DFT results

[r2SCAN+rVV10//rev-vdW-DF2] the reaction Co(acac)3* → Co(CH3C(O)CHC(CH2)O)(acac)2* + H* on Co/Si-terminated CoSi(100) precovered with 1.3 acac per nm², 1.56 nm² cell, acac: acetylacetonate (remark: the same calculation in rev-vdW-DF2 missed its lab check on clean surfaces' barriers; the slab's lower magnetic state isn't used): activation barrier from the adsorbed reactant = 0.55 eV
[HISS] a Si dangling bond (backed by three N) near the interface of Si3N4 on the polar faces of Al0.25Ga0.75N, 1.0 Å into the amorphous Si3N4 from interface 2, the N face, (000-1), of Al0.25Ga0.75N against Si3N4, total charge 0, reaction: Si• + HF → Si-F + H (remark: one path at one site in one model; not checked against measurements): reaction energy from separated reactants to separated products = -0.82 eV